Calculated properties

Formula, Symmetry, Method, Bulk elastic modulus [GPa]
Pt3FeY2Si4, P-4m2, HSE06 hybrid DFT, 169
AlGa4BP6, P3m1, r2SCAN meta-GGA, 94
CuAuS, Cmcm, MACE-MPA-0 (machine-learned potential), 53
CH4N2Se, P4/nmm, r²SCAN+D3(BJ), 22